Computed values

B3LYP-D4/C-PCM run on aqueous oxidation of the Si-C bond of Si(OH)3-CH3 (a cluster model of a low-k organosilicate) by HO2⁻, 3 extra explicit H2O, [etchant] = 1 M, multistep oxidation pathway (remark: this method missed its lab check) finished: rise in G at 25 °C evaluated between the same two points as the ωB97M-V barrier = 120.6 kJ mol⁻¹
B3LYP-D4/C-PCM run on the aqueous oxidation of the Ge-Si bond of GeH(GeH3)(SiH3)-SiH3 (a cluster model of SiGe) by peracetic acid, 3 further explicit waters, etchant at 1 mol/L, one-step oxidation (remark: this method missed its lab check; ωB97M-V's barriers for Ge and SiGe are far above those from measured etch rates) finished: rise in G at 25 °C evaluated between the same two points as the ωB97M-V barrier = 102.4 kJ mol⁻¹
B3LYP-D4/C-PCM run on H₃PO₄-promoted hydrolytic cleavage of the Si–O bond of Si(OSiH₃)₂(NH₂)-OSiH₃ (a cluster representing silicon oxynitride) in water, 1 M etchant, 3 more waters treated explicitly, associative channel (remark: this method missed its lab check) finished: rise in G at 25 °C evaluated between the same two points as the ωB97M-V barrier = 26.5 kJ mol⁻¹
B3LYP-D4/C-PCM run on aqueous cleavage of the Si-O bond of Si(OSiH3)2(CH3)-OSiH3 (a cluster model of a low-k organosilicate) by water (helped by F⁻), 1 M etchant, 3 more waters treated explicitly, associative channel (remark: this method missed its lab check) finished: rise in G at 25 °C evaluated between the same two points as the ωB97M-V barrier = 115.6 kJ mol⁻¹
B3LYP-D4/C-PCM run on Ti–N bond scission by HCl(aq) in the Ti(OH)₃-NHTi(OH)₃ cluster model of an oxidized Ti nitride surface, 3 extra explicit H2O, [preassociated etchant] = 1 M, via initial coordination of the entering group to the metal (remark: this method missed its lab check; the metal has fewer neighbors than in many solids, so may react far more easily than its film; the metal may hold too few waters; ωB97M-V's barriers on metals are below measured ones; forms with a further bridge, which can be much lower, were left out) finished: rise in G at 25 °C evaluated between the same two points as the ωB97M-V barrier = 27.6 kJ mol⁻¹
B3LYP-D4/C-PCM run on the aqueous cleavage of the Si-O bond of Si(OSi(OH)3)(OH)2-OSi(OH)3 (a cluster model of SiO2) by F⁻, 3 further explicit waters, etchant at 1 mol/L, associative path (remark: this method missed its lab check) finished: rise in G at 25 °C evaluated between the same two points as the ωB97M-V barrier = 73.3 kJ mol⁻¹
B3LYP-D4/C-PCM run on the aqueous cleavage of the Si-F bond of Si(OSiH3)3-F (a cluster model of fluorinated SiO2) by water (helped by NH3), 3 further explicit waters, etchant at 1 mol/L, associative path (remark: this method missed its lab check) finished: rise in G at 25 °C evaluated between the same two points as the ωB97M-V barrier = 54.4 kJ mol⁻¹
B3LYP-D4/C-PCM run on aqueous cleavage of the Si-O bond of SiH-O at a corner of the cage Si4O6, whose other corners bear H (a cluster model of hydrogen silsesquioxane) by HF with H3O⁺, associative mechanism, 3 additional explicit waters, preformed etchant complex at 1 mol/L (remark: this method missed its lab check) finished: rise in G at 25 °C evaluated between the same two points as the ωB97M-V barrier = 38.6 kJ mol⁻¹
B3LYP-D4/C-PCM run on aqueous GaCl₂(H₂O)-SbH₂ + HCl reaction (Ga–Sb cleavage, GaSb cluster model), 3 extra explicit H2O, [preassociated etchant] = 1 M, via initial coordination of the entering group to the metal (remark: this method missed its lab check; the metal has fewer neighbors than in many solids, so may react far more easily than its film; the metal may hold too few waters; ωB97M-V's barriers on metals are below measured ones) finished: rise in G at 25 °C evaluated between the same two points as the ωB97M-V barrier = 66.4 kJ mol⁻¹
B3LYP-D4/C-PCM run on SiH(SiH₃)₂-SiH₃ + H2O (aqueous Si–Si cleavage assisted by H2NCH2CH2NH2, Si cluster model), 1 M etchant, 3 more waters treated explicitly, associative channel (remark: this method missed its lab check) finished: rise in G at 25 °C evaluated between the same two points as the ωB97M-V barrier = 71.0 kJ mol⁻¹
B3LYP-D4/C-PCM run on the aqueous cleavage of the Zn-O bond of Zn(OH)(H2O)2-OIn(OH)2(H2O) (a cluster model of an oxide of In, Ga, Zn or Sn, such as IGZO or ITO) by HF2⁻, 3 further explicit waters, etchant at 1 mol/L, a path on which the metal first binds the new group (remark: this method missed its lab check; the metal has fewer neighbors than in many solids, so may react far more easily than its film; the metal may hold too few waters; ωB97M-V's barriers on metals are below measured ones; forms with a further bridge, which can be much lower, were left out) finished: rise in G at 25 °C evaluated between the same two points as the ωB97M-V barrier = 37.2 kJ mol⁻¹
B3LYP-D4/C-PCM run on H₃PO₄-induced Si–N bond scission at the Si(OH)₂-NH unit of the silicon nitride model ring Si(OH)₂NH(SiH₂NH)₃ in water, 1 M etchant, 3 more waters treated explicitly, associative channel (remark: this method missed its lab check; ωB97M-V's Si-N barriers are far below those from measured etch rates) finished: rise in G at 25 °C evaluated between the same two points as the ωB97M-V barrier = 32.7 kJ mol⁻¹
B3LYP-D4/C-PCM run on reaction SiF₃-Si(SiH₃)₃ + H2O (Si-Si cleavage, aqueous, Si cluster model), associative reaction in pure water with 3 more waters included explicitly (remark: this method missed its lab check) finished: rise in G at 25 °C evaluated between the same two points as the ωB97M-V barrier = 92.7 kJ mol⁻¹
B3LYP-D4/C-PCM run on aqueous Ge-H scission on germanium (Ge(GeH₃)F₂-H cluster) with F⁻ as the etching species, 1 M etchant, 3 more waters treated explicitly, associative channel (remark: this method missed its lab check; ωB97M-V's barriers for Ge and SiGe are far above those from measured etch rates) finished: rise in G at 25 °C evaluated between the same two points as the ωB97M-V barrier = 154.6 kJ mol⁻¹
B3LYP-D4/C-PCM run on aqueous oxidation of the Ge-Ge bond of GeH(GeH3)(SiH3)-GeH3 (a cluster model of SiGe) by HO2⁻, 3 additional explicit water molecules, 1 M etchant, single-step oxidation (remark: this method missed its lab check; ωB97M-V's barriers for Ge and SiGe are far above those from measured etch rates) finished: rise in G at 25 °C evaluated between the same two points as the ωB97M-V barrier = 111.8 kJ mol⁻¹
B3LYP-D4/C-PCM run on the aqueous cleavage of the Si-O bond of Si(OSiH3)2F-OSiH3 (a cluster model of SiO2) by H2PO4⁻, 3 further explicit waters, etchant at 1 mol/L, associative path (remark: this method missed its lab check) finished: rise in G at 25 °C evaluated between the same two points as the ωB97M-V barrier = 48.9 kJ mol⁻¹
B3LYP-D4/C-PCM run on Si–Si cleavage step in silicon wet etching by aqueous HF/acetic acid (cluster model Si(SiH₃)(OH)₂-SiH₃), associative mechanism, 3 additional explicit waters, preformed etchant complex at 1 mol/L (remark: this method missed its lab check) finished: rise in G at 25 °C evaluated between the same two points as the ωB97M-V barrier = 85.2 kJ mol⁻¹
B3LYP-D4/C-PCM run on Ti-O bond-breaking reaction in aqueous etching of Ti silicate by the F⁻ ion (cluster model Ti(OH)₃-OSi(OH)₃), plus 3 explicit H2O, etchant conc. 1 M, route beginning with attachment of the incoming group to the metal (remark: this method missed its lab check; the metal has fewer neighbors than in many solids, so may react far more easily than its film; the metal may hold too few waters; ωB97M-V's barriers on metals are below measured ones; forms with a further bridge, which can be much lower, were left out) finished: rise in G at 25 °C evaluated between the same two points as the ωB97M-V barrier = 44.1 kJ mol⁻¹
B3LYP-D4/C-PCM run on cleavage of the Si–C bond in SiF₃-CH₃, a molecular model of low-k organosilicate glass, by aqueous HF, 1 M etchant, 4 more waters treated explicitly, associative channel (remark: this method missed its lab check) finished: rise in G at 25 °C evaluated between the same two points as the ωB97M-V barrier = 158.5 kJ mol⁻¹
B3LYP-D4/C-PCM run on aqueous cleavage of the Sb-O bond of Sb(OH)2-OSb(OH)2 (a cluster model of the native oxide of a III-V compound of Sb) by H2O2 (keeping its O-O bond), 1 M etchant, 3 more waters treated explicitly, associative channel (remark: this method missed its lab check) finished: rise in G at 25 °C evaluated between the same two points as the ωB97M-V barrier = 45.7 kJ mol⁻¹
B3LYP-D4/C-PCM run on Si nitride Si-N bond cleavage by H₂PO₄⁻ (Si(NH₂)₃-N(SiH₃)₂ cluster, aqueous phase), 1 M etchant, 3 more waters treated explicitly, associative channel (remark: this method missed its lab check; probably overstates the barrier, as another protonated group would leave first; ωB97M-V's Si-N barriers are far below those from measured etch rates) finished: rise in G at 25 °C evaluated between the same two points as the ωB97M-V barrier = 59.2 kJ mol⁻¹
B3LYP-D4/C-PCM run on NH₂O⁻ attack on a Si(GeH₃)(OH)₂-GeH₃ cluster representing SiGe with Si–Ge bond rupture in aqueous medium, 1 M etchant, 3 more waters treated explicitly, associative channel (remark: this method missed its lab check; ωB97M-V's barriers for Ge and SiGe are far above those from measured etch rates) finished: rise in G at 25 °C evaluated between the same two points as the ωB97M-V barrier = 53.4 kJ mol⁻¹
B3LYP-D4/C-PCM run on aqueous oxidation of the Si-H bond of Si(OSiH3)(SiH3)(OH)-H (a cluster model of silicon with oxygen) by H2O2, 3 extra explicit H2O, [etchant] = 1 M, multistep oxidation pathway (remark: this method missed its lab check) finished: rise in G at 25 °C evaluated between the same two points as the ωB97M-V barrier = 99.6 kJ mol⁻¹
B3LYP-D4/C-PCM run on aqueous cleavage of the Ge-N bond of Ge(OH)3-NHGeH3 (a cluster model of germanium oxynitride) by HCl, associative mechanism, 3 additional explicit waters, preformed etchant complex at 1 mol/L (remark: this method missed its lab check) finished: rise in G at 25 °C evaluated between the same two points as the ωB97M-V barrier = 40.4 kJ mol⁻¹
B3LYP-D4/C-PCM run on aqueous Ge-O scission with H₂O₂ as the etching species (no O-O cleavage, Ge(OH)F₂-OGe(OH)₃ cluster for GeO₂), 1 M etchant, 3 more waters treated explicitly, associative channel (remark: this method missed its lab check) finished: rise in G at 25 °C evaluated between the same two points as the ωB97M-V barrier = 37.8 kJ mol⁻¹
B3LYP-D4/C-PCM run on aqueous cleavage of the Si-O bond of Si(CH3)3-OSiH3 (a cluster model of a low-k organosilicate) by acetic acid, 1 M etchant, 3 more waters treated explicitly, associative channel (remark: this method missed its lab check) finished: rise in G at 25 °C evaluated between the same two points as the ωB97M-V barrier = 122.6 kJ mol⁻¹
B3LYP-D4/C-PCM run on aqueous cleavage of the Si-O bond of Si(OH)3-OCH3 (a cluster model of deposited SiO2) by water, associative reaction in pure water with 3 more waters included explicitly (remark: this method missed its lab check) finished: rise in G at 25 °C evaluated between the same two points as the ωB97M-V barrier = 94.9 kJ mol⁻¹
B3LYP-D4/C-PCM run on aqueous Al-O scission with H₂O₂ as the etching species (no O-O cleavage, Al(OH)F(H₂O)-OAl(OH)₂(H₂O) cluster for Al₂O₃), plus 3 explicit H2O, etchant conc. 1 M, route beginning with attachment of the incoming group to the metal (remark: this method missed its lab check; the metal has fewer neighbors than in many solids, so may react far more easily than its film; the metal may hold too few waters; ωB97M-V's barriers on metals are below measured ones; forms with a further bridge, which can be much lower, were left out) finished: rise in G at 25 °C evaluated between the same two points as the ωB97M-V barrier = 36.5 kJ mol⁻¹
B3LYP-D4/C-PCM run on Si-O bond scission in Si(CH₃)₃-OSiH₃ (low-k SiCOH cluster model) by aqueous F⁻ in the presence of NH₄⁺, associative mechanism, 3 additional explicit waters, preformed etchant complex at 1 mol/L (remark: this method missed its lab check) finished: rise in G at 25 °C evaluated between the same two points as the ωB97M-V barrier = 94.6 kJ mol⁻¹
B3LYP-D4/C-PCM run on the aqueous cleavage of the Si-N bond of Si(NH2)2(OH)-NHSiH3 (a cluster model of silicon nitride) by H3PO4 with H3O⁺, 3 further explicit waters, etchant at 1 mol/L, its parts already together, associative path (remark: this method missed its lab check; probably overstates the barrier, as another protonated group would leave first; ωB97M-V's Si-N barriers are far below those from measured etch rates) finished: rise in G at 25 °C evaluated between the same two points as the ωB97M-V barrier = 32.3 kJ mol⁻¹
B3LYP-D4/C-PCM run on aqueous cleavage of the Si-O bond of SiH(OH)2-OSiH3 (a cluster model of hydrogen silsesquioxane) by water (helped by H3PO4), 1 M etchant, 3 more waters treated explicitly, associative channel (remark: this method missed its lab check) finished: rise in G at 25 °C evaluated between the same two points as the ωB97M-V barrier = 83.8 kJ mol⁻¹
B3LYP-D4/C-PCM run on H₂O₂-induced Hf–N bond breaking without O–O dissociation at an oxidized hafnium nitride surface in water (cluster model: Hf(OH)₃-NH₂), plus 3 explicit H2O, etchant conc. 1 M, route beginning with attachment of the incoming group to the metal (remark: this method missed its lab check; the metal has fewer neighbors than in many solids, so may react far more easily than its film; the metal may hold too few waters; ωB97M-V's barriers on metals are below measured ones) finished: rise in G at 25 °C evaluated between the same two points as the ωB97M-V barrier = 46.5 kJ mol⁻¹